Simulation summary

| formula | space group | case | theory | remark | result |
|---|---|---|---|---|---|
| elementary step cyclo[CCHCHCHCHCH]* + O* -> cyclo[CCCHCHCHCH]* + OH* on the Ru(10-15) surface | - | - | harmonic transition-state theory on rev-vdW-DF2 | this method missed its lab check on barriers | lg(kf/s⁻¹) at 200 °C, site-normalised, unit coverages -3.3; lg(kf/s⁻¹) at 300 °C, site-normalised, unit coverages -0.5; lg(kf/s⁻¹) at 400 °C, site-normalised, unit coverages 1.5; 300 °C reverse rate constant per site at unit coverages, log10(k/s⁻¹) 3.2 |
| *SiH3 → *SiH2 + *H over W(110) | - | - | rev-vdW-DF2 | not checked against measurements | reaction energy with each species adsorbed separately -0.38 eV |
| amorphous InGaZnO4 with a surface OH density of 6.9 nm⁻² | - | F atom (bonded to Si; F-Si 1.63 Å; one of 2 alike) of intact adsorbed SiF4, coverage 0.86 × 10¹⁴ cm⁻² | r2SCAN ΔSCF on r2SCAN+rVV10 geometries | its lab check passed, but had no case like this; one small patch, and a learned potential made the glass; the surface is metastable, as it has a lower form; a bond of the surface opens | F 1s core ionization energy (relative to the vacuum level of the surface with no adsorbate, calibrated using one experimental peak) 690.55 eV |
| Ge(100)-(2×1):H with one H per dimer Ge | - | ordered monolayer of the alkene C12H7F17 (Ge-H* + R-CH=CH2 → Ge-CH2CH2R*, R = 1H,1H,2H,2H-perfluorodecyl), 3.13 molecules/nm², 2 per cell | BEEF-vdW on rev-vdW-DF2 geometries | not checked against measurements | monolayer formation energy per molecule from the uncoated substrate and the vapor (negative values favorable) -1.92 eV |
| metathesis reaction WBr5 + Si2H6 → WHBr4 + SiH3SiH2Br in the gas phase | - | - | transition-state theory with Eckart tunneling on ωB97M-V//ωB97X-D3(BJ) | not checked against measurements; strong spin-orbit coupling is left out | common logarithm of the high-pressure limiting rate coefficient in cm³ molecule⁻¹ s⁻¹ at 100 °C -21.5; common logarithm of the high-pressure limiting rate coefficient in cm³ molecule⁻¹ s⁻¹ at 200 °C -20.2; common logarithm of the high-pressure limiting rate coefficient in cm³ molecule⁻¹ s⁻¹ at 300 °C -19.3; common logarithm of the high-pressure limiting rate coefficient in cm³ molecule⁻¹ s⁻¹ at 400 °C -18.6 |
| gaseous GaF(OH)2 | - | name: fluorodihydroxogallium | ωB97M-V without VV10//ωB97X-D3(BJ) | - | electric dipole moment 0.63 D |
| a-Si3N4 surface at coverages of 4.3 nm⁻² for NH2 and 4.3 nm⁻² for NH | - | etch step (*N)3SiF + HF(g) + H2O(g) → (*N)2SiF2 + *NH + H2O(g) (HF breaking the Si-N back bond, with H2O as the proton's relay), Si site with initial bond lengths Si-F 1.61 Å and Si-N 1.74, 1.74, 1.75 Å, breaking the 1.74 Å bond, 1.16 nm² cell | HSE06-D3(BJ)//r2SCAN+rVV10 with a ωB97M-V cluster correction | not checked against measurements; one patch of a glass that a learned potential made; one site of one small amorphous model; the surface is metastable, as it has a lower form | simultaneous adsorption energy of both reactant molecules (below zero when bound) -1.18 eV |
| oxygen vacancy (V_O) in amorphous indium gallium zinc oxide with In:Ga:Zn = 4:2:3 | - | average of 4 sites, O surrounded by 3 In + 1 Zn | HSE06 | a learned potential made the glass; not checked against measurements; the RPA puts such levels lower in energy; leaves out sites that trap nothing; some of its traps are shallow in r2SCAN, and may ionise in a larger cell | (+2/0) charge transition level below the CBM -0.37 eV; energy of the conduction band minimum relative to the (+2/0) transition level, after any downhill hop at each charge -0.41 eV; ε(+2/0) below the CBM, with both charge states at the same site -0.04 eV |
| coherent epitaxial Ni film on Mo(100) | - | 1 monolayer | r2SCAN+rVV10 | the slab's magnetism may be an artefact | surface work function 5.04 eV; shortest adlayer–Mo(substrate) interatomic distance, first adlayer 2.51 angstrom; atoms-in-molecules (AIM) charge per atom of the first layer -0.41 e; absolute value of the Hirshfeld-projected spin moment per atom, top layer 0.62 Bohr magnetons; top-layer d-band centroid relative to the Fermi energy -1.73 eV |
| low-density a-SiO2 | - | one He atom, energetically preferred site in one glass model, centered 3.17 Å from the nearest atom of the unperturbed network, closest approach He–O at 3.17 Å, guest at rest | r2SCAN+rVV10 | the glass is a bond-switching model | Bader topological charge of He 0.00 e; displacement of the most displaced atom of the amorphous host 0.02 angstrom; distortion energy of the glass matrix 0.00 eV |
| flake-C13 adsorbed on Rh(211) | - | flake-C13: three fused rings of six bare carbon atoms, around one that they share | optB88-vdW//rev-vdW-DF2 | the same calculation in rev-vdW-DF2 missed its lab check | formation energy w.r.t. CH4(g) + H2(g) 20.38 eV |
| BuNH2 adsorbed on hydroxylated anatase TiO2(001), with 4.7 terminal OH per nm² | - | coverage 0.78 per nm², reacted: C4H12N (with H from the surface, unbound) | r2SCAN+rVV10 | not checked against measurements; the real surface's reconstruction is left out; other products may be lower | reactive adsorption energy from the gas (negative if exothermic) -1.42 eV |
| layer of adsorbed NH3 on silicon-terminated CoSi2 (111) | - | lateral cell area: 1.12 nm² | r2SCAN+rVV10//rev-vdW-DF2 | not checked against measurements; at best metastable in rev-vdW-DF2 | average adsorption energy per adsorbate at a coverage of 5.4 nm⁻² (negative if bound) -0.38 eV |
| WCl5 on the 2×1 reconstructed Si(100) surface terminated by one F per dimer atom | - | undissociated, 0.85 molecules/nm² | r2SCAN+rVV10 | - | deformation energy of the surface 0.22 eV; adsorbate strain energy (distortion/interaction analysis) 0.29 eV; interaction energy of adsorbate and substrate frozen in their adsorbed geometries -1.19 eV; nonlocal dispersion contribution to the adsorption energy -0.54 eV; ΔZPE_ads 0.02 eV; highest harmonic wavenumber of the adsorbate 443 cm-1 |
| clean TiN(100) slab | - | Cl atom (bonded to Hf, and to Ti of the surface; one of 4 alike) of intact adsorbed HfCl4, coverage 0.86 × 10¹⁴ cm⁻² | r2SCAN ΔSCF on r2SCAN+rVV10 geometries | its lab check passed, but had no case like this | BE(Cl 2p3/2) relative to the Fermi edge with single-line experimental calibration 199.68 eV |
| CW | P-6m2, no. 187 | solute Ag atoms, rich conditions defined by equilibrium with the elemental solids or by vacancy formation energies falling to zero, other intermetallic or compound phases disregarded | PBEsol on r2SCAN geometries | the same calculation in r2SCAN missed its lab check | Q (V_W mechanism, equilibrium, W-rich, from the most stable site) 9.68 eV; equilibrium activation energy for diffusion by the W vacancy mechanism, relative to its most stable site (C-rich limit) 9.19 eV |
| bare monoclinic HfO2(001) | - | surface Hf atom (bonded to 4 O, and to F of the adsorbate; 0.8 Å below the adsorbate-free surface's top heavy atom) beside reacted HF (split into F (on Hf) and H (on O)), coverage 0.95 per nm² | r2SCAN on r2SCAN+rVV10 geometries | the surface is metastable, as it has a lower form; other products may be lower | Bader atomic charge q(Hf) in the electronic ground state 2.58 e; Hf Bader charge (core-hole state, incl. hole charge) 2.75 e |
| NiP2W | P6_3/mmc, no. 194 | r²SCAN geometry | r2SCAN + spin-orbit coupling + Boltzmann transport with a constant relaxation time | the same calculation in r2SCAN missed its lab check on Hall coefficients for a constant mean free path | ordinary Hall effect (OHE) coefficient in a weak a-axis magnetic field at 295 K (negative for electrons) 3.46 ×10⁻¹⁰ m³/C; normal Hall coefficient at 295 K in a weak magnetic field parallel to c (negative for n-type conduction) -8.92 ×10⁻¹⁰ m³/C; orientationally averaged weak-field ordinary Hall coefficient at 295 K -0.666 ×10⁻¹⁰ m³/C |
| unsupported (011) nanosheet comprising 8 cationic layers of m-ZrO2 (P21/c) | - | 5 H2O(ads) per side per cell, cell area 38 Å² | one-shot HSE06 on r2SCAN+rVV10 orbitals and geometries | not checked against measurements; some molecules are loosely bound and turn easily; sensitive to the arrangement of H; the k-mesh can miss a band edge | ionisation potential averaged over the two faces 6.70 eV; EA (average of both surfaces) 1.10 eV; calculated VBM–CBM gap (counting any surface states) 5.6 eV |
| B substituting for Si at the B20 CoSi(001)/Ti-terminated TiN(111) coincidence interface | - | 1.15 nm² of interface per solute atom, surface cell ratio 6:15, relative rotation 0°, residual TiN strain 1.5% / -2.4% | r2SCAN | not checked against measurements; an idealized interface, with no sites tried inside the TiN; the host has moments that may be an artifact; the interface was relaxed in a higher electronic state; the conductor would break within itself first | E_seg^surf for solute left on TiN after separation (reference: substitutional site in bulk CoSi, negative if bound) 1.33 eV |
| gaseous AlF(CH3)2 | - | - | rev-vdW-DF2//r2SCAN+rVV10 | only r2SCAN+rVV10 has a lab check's verdict | E_dim per dimer (negative = bound) -1.77 eV |
| GaN | - | complex of P incorporated on the N sublattice and F incorporated on the N sublattice, charge +2, atom: Ga with 2 N at 1.87 Å, 1 P at 2.18 Å and 1 F at 2.24 Å, 2.2 Å from the defect | HSE06 ΔSCF on r2SCAN geometries | such values missed their lab check, which had only other elements | Ga 2p core-electron binding energy shift (ΔCEBE) relative to the pristine lattice 1.49 eV |
| disordered RuO2/Ru(0001) with 3.8 OH nm⁻², a stand-in for ruthenium's native oxide | - | reaction O-H* + RuO4 → O* and (RuO4·H)*, cell footprint 1.57 nm², gas pressure set to 10 Pa | transition-state theory on rev-vdW-DF2//r2SCAN+rVV10 | this method missed its lab check on sticking probabilities; a structure isn't fully relaxed; includes a rearrangement of the surface; its electronic state is in doubt; one patch of a glass that a learned potential made; other bonds change too; with estimated vibrations | log10 of the rate constant from the adsorbed state in s⁻¹ at 250 °C 5.2 |
| amorphous Ga2O3 | - | O atom (bonded to 3 Ga at 1.80 to 1.98 Å), defect-free, quenched sample 3 | HSE06 on r2SCAN geometries | such values missed their lab check; a learned potential made the glass | nuclear quadrupole coupling constant C_Q of ¹⁷O 4.99 MHz |
| elementary step *HF → *F + *H on the Al/Rh-terminated (110) surface of RhAl | - | - | rev-vdW-DF2 | this method missed its lab check | activation barrier relative to the adsorbed reactant 0.09 eV; energy of the activated complex relative to the reactant in the gas phase -0.15 eV |
| otherwise H-covered AlN(0001) | - | reaction H2(g) + Cl* → H* + HCl(g) (exchange with a surface group; the molecule's H atom bonds to the surface group's Cl atom, and the rest of the molecule stays on the surface) at a surface Al atom, H on three top atoms in four, a neighbouring Al bears H, 1.00 nm² cell | ωB97M-V//r2SCAN+rVV10 | not checked against measurements | ΔE_rxn from the separated reactants to the separated products 1.60 eV |
| N_O in amorphous In-Ga-Zn-O (In:Ga:Zn = 1:2:1) | - | original site bonds O–Ga 1.84 Å, O–Zn 1.92 Å, O–In 2.10 Å, EF = E_CBM, chemical potentials from ½N2 and ½O2 | DD-PBE0 | a learned potential made the glass; not checked against measurements, and a related check on crystals missed; one site in one model; includes a lasting rearrangement of the glass | defect formation energy, q = -1 3.48 eV |
| anatase TiO2 with 1 Zr for Ti in 8 formula units | - | (101) film at +2% biaxial strain, space group P1 | r2SCAN+rVV10 | not checked against measurements | fraction of O character at the top of the valence band 0.97; proportion of the conduction band edge derived from titanium states 0.97 |
| gas-phase dissociation Ti(NCO)(OMe)3⁺ → Ti(OMe)3 + NCO⁺ | - | - | ωB97M-V//ωB97X-D3(BJ) | not checked against measurements | E_diss at 0 K 6.53 eV |
| SrTiO3 (perovskite) | - | (001) film clamped to the lattice of CaRuO3, space group I4cm, pseudocubic axes a ≤ b, single domain at 0 K and fixed strain | LDA | the same calculation in r2SCAN+rVV10 missed its lab check; seems to include a switch that may be irreversible; the cell is polar, so this may be a frozen ferroelectric's response; omits the quantum motion that keeps real SrTiO3 non-polar | out-of-plane dielectric constant between fields of ±1 MV/cm 276; field-induced polarization perpendicular to the film at 1 MV/cm, for the stiffer field polarity 5.63 μC cm⁻²; energy-storage density W at 1 MV/cm normal to the film in the stiffer sense 2.60 J/cm³ |
| surface-bound MoOCl4 on (001)-oriented, Mo/N-terminated beta-phase Mo2N | - | - | rev-vdW-DF2 | some starts fell apart, so it may be short-lived | ΔE_ZPE upon adsorption 0.03 eV; q_ads (Bader) -1.47 e; ΔΦ (after minus before adsorption) at one adsorbate per 1.08 nm² 1.40 eV; highest harmonic vibrational frequency of the adsorbate 670 cm-1 |
| amorphous 1:1:4 indium-gallium-zinc oxide | - | Ga atom (bonded to 4 O; 3.56 Å from the defect) at interstitial H (charge -1; as H on metal; nearest metals Zn at 1.7 Å, In at 2.0 Å, Zn at 2.4 Å, Zn at 3.1 Å and Ga at 3.3 Å) | HSE06 on r2SCAN geometries | such values missed their lab check; a learned potential made the glass; usually not the lowest form at this charge | ⁷¹Ga quadrupole coupling constant (C_Q) 22.4 MHz |